Simulation summary

With DFT-PBEsol, we obtain for the band of the N-H stretch of weakly hydrogen-bonded NH2 bonded to Si (one mode per cell) at the reacting site before the step N-HfCl2(NH2)* + NH3 → N-HfCl(NH2)2* + HCl (earlier: HfCl4 binds at N-H and loses Cl as HCl, then NH3 replaces the grafted group's Cl with NH2, releasing HCl) on β-Si₃N₄(0001) functionalized with NH₂ at 6.0/nm² and NH at 6.0/nm² (slab model with a cell area of 1.5 nm²) (remark: not checked against measurements; rough, from few k-points) an infrared intensity (per cell, summed over both in-plane directions) of 880 km/mol.
With DFT-PBEsol, we obtain for the band of the Si-O stretch of OH bonded to Si (the lower in wavenumber of 2 such; 2 modes per cell) at the reacting site after the step O-H* + SiMe3(OEt) → O-SiMe2(OEt)* + CH4 on amorphous SiO₂ surface model (OH coverage = 4.1 nm⁻²) (slab model with a cell area of 1.5 nm²) (remark: not checked against measurements; one small patch, and a learned potential made the glass; the product may have lower forms; rough, from few k-points) an infrared intensity (per cell, summed over both in-plane directions) of 640 km/mol.
Calculations on the band of the rock of SiH3 bonded to Ge (2 modes per cell) at the reacting site after the step Si2H6(g) → SiH3* + SiH3* (at neighbouring atoms of two dimers in one row (bare Si and bare Ge)) on Si (001) (2×1 phase, H-capped elsewhere) (slab model with a cell area of 2.4 nm²) with r²SCAN+rVV10 (remark: not checked against measurements; the product may have lower forms) yield an infrared intensity (per cell, field normal to the surface) of 0.1 km/mol.
With rev-vdW-DF2, we obtain for the band of the antisymmetric W-F stretch of F bonded to Mo and W (the lower in wavenumber of 2 such; one mode per cell) at the reacting site before the step WF4* → WF3* + F* (earlier: WF6 dissociates at its bond to F, then the fragment gives F to the face) on bare Mo(110) (1.1 nm² cell) (remark: not checked against measurements) an infrared intensity (per cell, field normal to the surface) of 0.6 km/mol.
Calculations on the band of the twist of BH2 bonded to two Ge (mixed with the wag of H bonded to B and Ge; one mode per cell) at the reacting site after the step B2H6(g) → BH3* + BH3(g) (at two bonded surface atoms (bare Ge and bare Ge)) on Ge(110) with adsorbed H covering the rest of the surface (slab model with a cell area of 1.4 nm²) with r²SCAN+rVV10 (remark: not checked against measurements; the product may have lower forms) yield an infrared intensity (per cell, field normal to the surface) of 0.7 km/mol.
Calculations on the band of the antisymmetric Hf-O stretch of O bonded to two Hf and Mo (one mode per cell) at the reacting site before the step O-MoF5* + H2O → O-MoF4(OH)* + HF (earlier: MoF6 binds at O-H and loses F as HF) on hydroxylated monoclinic HfO₂(-111) slab carrying 2.3 bridging and 2.3 terminal OH groups per square nanometer (slab model with a cell area of 1.3 nm²) with DFT-PBEsol (remark: not checked against measurements; other bonds also changed, which the equation doesn't show) yield an infrared intensity (per cell, field normal to the surface) of 2.9 km/mol.
With r²SCAN+rVV10, we obtain for the band of the up-and-down vibration of H bonded to three Rh (2 modes per cell) at the reacting site after the step H2 → H* + H* (H2 dissociates at a bond to H) on bare Rh(111) (1.0 nm² cell) (remark: not checked against measurements; the product may have lower forms) an infrared intensity (per cell, field normal to the surface) of 0.5 km/mol.
Calculations on the band of the antisymmetric B-H stretch of BH2 bonded to two Si (one mode per cell) at the reacting site after the step B2H6(g) → BH3* + BH3(g) (at the two atoms of one dimer (bare Si and bare Si)) on otherwise H-covered Si0.25Ge0.75(001)-2×1 (2.5 nm² cell) with DFT-PBEsol (remark: not checked against measurements; the product may have lower forms) yield an infrared intensity (per cell, field normal to the surface) of 0.0 km/mol.